DFT results

A Mg-for-Sn substitution in rutile O2Sn (charge 0, spin 1, about C2v symmetry, nucleus: Sn with 6 O at 2.01 to 2.15 Å, 2.15 Å from the atom with the most spin, mean of 2 alike) was studied in PBEsol on HSE06 geometries (remark: not a gapped ground state in this method; the isotropic part lacks core polarization), where its Fermi contact term of the ¹¹⁹Sn hyperfine interaction equals 88.9 MHz and its anisotropic part (A∥ − a)/2 of the ¹¹⁹Sn hyperfine interaction equals 2.02 MHz.